DFT results

Within r2SCAN, Sr3PSb (space group Pmmn) is found to have a formation energy from the elements of -1.3 eV per atom.
Ta2TiSiC4 (space group P3m1) was studied in r2SCAN+rVV10 (remark: doubtful: it includes the strain energy of another functional's geometry), where its formation energy from the elements equals -0.2 eV per atom.